Calculated properties

hydroxylated (0001) surface of α-Al$_{2}$O$_{3}$ with a bridging OH density of 15.3 nm⁻², C atom (bonded to 3 H and N; one of 3 alike) of intact adsorbed AlH3(NMe3), at a coverage of 0.73/nm² / PBEsol ΔSCF on r²SCAN+rVV10 geometries (remark: its lab check passed, but had no case like this) / E$_{B}$(C 1s) (adsorbate-free surface E$_{vac}$ = 0, calibrated to one experimental line) 290.85 eV